Simulation summary

r2SCAN+D4 predicts that PrIrCl (space group R-3m, #166) has an enthalpy of formation of -1.6 eV/atom.
r²SCAN predicts that YScS2 (space group R-3m, #166) has an enthalpy of formation of -2.2 eV/atom.